MACE-MPA-0 (machine-learned potential) run on As2LaP2Sc3 (space group Cmm2, No. 35), (2+2) SL finished: shear modulus (Hill average) = 52.40 GPa, Young's modulus (Hill average) = 129.8 GPa, Poisson's ratio (Hill average) = 0.238, longitudinal speed of sound in a polycrystal = 5.754 km/s, transverse speed of sound in a polycrystal = 3.373 km/s, elastic Debye temperature = 398.0 K
DD-RSH-CAM run on Ag2AlGaS4 (space group P3m1, No. 156), (2+2) SL finished: calculated band gap = 2.27 eV